RPBE//rev-vdW-DF2 gives SiH2Cl(ads) → SiH2(ads) + Cl(ads) on Si-terminated tetragonal MoSi2(112) (remark: the saddle is mainly another motion than the bond's breaking) an activation barrier relative to the adsorbed reactant of 0.85 eV.

RPBE//rev-vdW-DF2 predicts that the reaction cyclo[CH(O)CHCHCHCHCH]* → cyclo[CCHCH(O)CHCHCH]* + H* on Ru(10-15) has an activation barrier relative to the adsorbed reactant of 0.95 eV.

optB88-vdW//rev-vdW-DF2 gives ring ligand detachment from adsorbed Ni(cyclo[C(CHCH3)CHCHCHCH]) to form Ni* and cyclo[C(CHCH3)CHCHCHCH]* on the mixed Al–Ni termination of NiAl(110) (remark: the same calculation in rev-vdW-DF2 missed its lab check; DFT didn't follow the whole path) an activation barrier relative to the adsorbed reactant of 1.43 eV.

optB88-vdW//rev-vdW-DF2 gives bond scission in Ta(NH2)Cl* to give TaCl* and NH2* on the N-terminated ε-TaN(10-11) slab (remark: the same calculation in rev-vdW-DF2 missed its lab check) an activation barrier relative to the adsorbed reactant of 0.67 eV.

r2SCAN+rVV10//rev-vdW-DF2 predicts that the reaction CH3C(O)2CHC(CH3)O* → acac* + O* on Mo(111) (acac: acetylacetonate) (remark: the same calculation in rev-vdW-DF2 missed its lab check) has an activation barrier relative to the adsorbed reactant of 0.41 eV.

RPBE//rev-vdW-DF2 gives the dissociation of adsorbed MoONCl into adsorbed MoON and Cl on Mo/N-terminated β-Mo2N(001) an activation barrier relative to the adsorbed reactant of 0.86 eV.

RPBE//rev-vdW-DF2 predicts that the reaction HCN* → CN* + H* on Si-terminated tetragonal WSi2(112) (remark: the surface itself rearranges) has an activation barrier relative to the adsorbed reactant of 1.10 eV.

RPBE//rev-vdW-DF2 gives the H-transfer step from adsorbed CH2 to the Ni(111) surface, CH2* → CH* + H* an activation barrier relative to the adsorbed reactant of 0.32 eV.